Computed values

| Crystal | Symmetry | Method | Remark | Result |
|---|---|---|---|---|
| K2Ag3Mn3Te6 | Imm2 | r2SCAN+rVV10 | the magnetic order is undecided | maximum atomic magnetic moment μ$_{max}$ 4.32 μB; saturation magnetization 0.12 T; modulus of the electron spin polarization P(E$_F$) 67 %; min(E$_{non}$-FM) − E$_{FM}$ 0.0 meV per magnetic atom |
| V(OH)F | No. 9 | DFT-r2SCAN | - | E$_{form}$ -2.05 eV/atom |